Calculated properties

With r2SCAN+rVV10 shifted to the HSE06 gap, we obtain for NaYI4 [P2/m] a n(0) of 2.02, a high-frequency dielectric constant of 4.06, an index of refraction at 589 nm of 2.10, a Δn (long-wavelength limit) of 0.058, a birefringence Δn at 589 nm of 0.073 and an Abbe number of 17.